overall ALD reaction Ru(PF3)5(g) + 5 N2O(g) → Ru(s) + 5 POF3(g) + 5 N2(g) by CCSD(T) with measured sublimation enthalpies → reaction enthalpy at 298 K -17.57 eV